Simulation summary

KH₂PO₃S in No. 8, (100) plane strained biaxially by +3%, remaining dimensions unchanged by PBEsol => energy relative to the unstrained cell 3.235 meV/atom, mean in-plane stress, positive in tension 1.417 GPa
MgVAsO₆ in No. 8, -0.75% uniaxial deformation along [001] by PBEsol => energy relative to the unstrained cell 0.256 meV/atom, uniaxial stress, positive in tension -0.672 GPa
Si3CGe2 in P3m1, +0.75% biaxial strain in the (0001) plane by PBEsol => energy relative to the unstrained cell 0.938 meV/atom, mean in-plane stress, positive in tension 1.296 GPa
In₂AlAsSb₂ in No. 6, (010) biaxial strain, ε = -0.5% by CHGNet 0.3.0 (machine-learned potential) => energy relative to the unstrained cell 0.214 meV/atom, mean in-plane stress, positive in tension -0.129 GPa
ordered Sn₀.₅Ge₀.₂₅Si₀.₂₅ in No. 6, uniaxial strain ∥ [001]: -3%, transverse dimensions constant by r2SCAN => energy relative to the unstrained cell 10.32 meV/atom, uniaxial stress, positive in tension -3.990 GPa
TiSn₂S₂Se₄ in No. 156, uniaxial strain ∥ [11-20]: +2%, transverse dimensions constant by PBE+D3(BJ) => energy relative to the unstrained cell 2.898 meV/atom, uniaxial stress, positive in tension 2.023 GPa
Si in C2/m, +3.6% uniaxial strain along [100], other dimensions held by PBEsol => energy relative to the unstrained cell 11.37 meV/atom, uniaxial stress, positive in tension 4.866 GPa
Ru₂SnSeS₂ in No. 7, (010) plane strained biaxially by +2%, remaining dimensions unchanged by PBE => energy relative to the unstrained cell 11.04 meV/atom, mean in-plane stress, positive in tension 4.783 GPa
ZrSi₃O₈ in No. 143, -0.8% uniaxial deformation along [0001] by r2SCAN => energy relative to the unstrained cell 0.600 meV/atom, uniaxial stress, positive in tension -1.131 GPa
BeZnSe2 in P3m1, +4.5% shear strain between [0001] and [11-20] by revPBE (remark: doubtful: the cell isn't fully relaxed) => energy relative to the unstrained cell 3.949 meV/atom, shear stress 1.207 GPa
ordered In₀.₆₂₅Ga₀.₃₇₅P₀.₃₇₅Sb₀.₆₂₅ in No. 6, (100) plane strained biaxially by +2.4%, remaining dimensions unchanged by PET-OMAD-S (machine-learned potential) => energy relative to the unstrained cell 11.42 meV/atom, mean in-plane stress, positive in tension 2.518 GPa
ferruccite (NaBF4) in Cmcm, -1% biaxial strain in the (001) plane by LDA => energy relative to the unstrained cell 0.737 meV/atom, mean in-plane stress, positive in tension -1.188 GPa
rutile GeO2 in P42/mnm, -1% biaxial strain in the (100) plane by PBE => energy relative to the unstrained cell 2.368 meV/atom, mean in-plane stress, positive in tension -3.641 GPa
ZrSnSe₄ in No. 82, (110) plane strained biaxially by +4.5%, remaining dimensions unchanged by SevenNet-0 (machine-learned potential) => energy relative to the unstrained cell 8.461 meV/atom, mean in-plane stress, positive in tension 0.956 GPa
Mn₂NiZn in No. 123, uniaxial strain ∥ [100]: +2%, transverse dimensions constant by PET-OMat-S (machine-learned potential) => energy relative to the unstrained cell 2.428 meV/atom, uniaxial stress, positive in tension 2.796 GPa
cubic SrTiO3 in Pm-3m, +3% biaxial strain in the (001) plane, other dimensions held by PET-OMat-S (machine-learned potential) => energy relative to the unstrained cell 25.52 meV/atom, mean in-plane stress, positive in tension 10.23 GPa
Zn3InAlO6 in R3m, +2% uniaxial strain along [0001], other dimensions held by r2SCAN => energy relative to the unstrained cell 3.896 meV/atom, uniaxial stress, positive in tension 5.443 GPa
Y₂GaSn₂As in No. 38, uniaxial strain ∥ [100]: -2.4%, transverse dimensions constant by PBE (remark: doubtful) => energy relative to the unstrained cell 5.631 meV/atom
Ge₂Bi₂Te₅ in No. 8, (010) biaxial strain, ε = +3% by PET-OMAD-S (machine-learned potential) => energy relative to the unstrained cell 11.74 meV/atom, mean in-plane stress, positive in tension 1.781 GPa
Ag₄Cu₃Al in No. 25, (100) biaxial strain, ε = +1% by CHGNet 0.3.0 (machine-learned potential) => energy relative to the unstrained cell 1.077 meV/atom, mean in-plane stress, positive in tension 1.122 GPa
Cd5S4Se in R3m, +1.6% biaxial strain in the (10-10) plane by Stillinger-Weber (force field) => energy relative to the unstrained cell 5.032 meV/atom, mean in-plane stress, positive in tension 1.951 GPa
La7Ni3 in P63mc, +2% biaxial strain in the (10-10) plane, other dimensions held by MACE-MPA-0 (machine-learned potential) => energy relative to the unstrained cell 4.920 meV/atom, mean in-plane stress, positive in tension 1.322 GPa
LiLaBi₂O₇ in No. 119, shear strain of +3.6% between the [100] and [001] directions by LDA => energy relative to the unstrained cell 1.141 meV/atom, shear stress 0.702 GPa
KRbSn₂O₃ in No. 166, (0001) biaxial strain, ε = +0.8% by LDA => energy relative to the unstrained cell 0.717 meV/atom, mean in-plane stress, positive in tension 0.889 GPa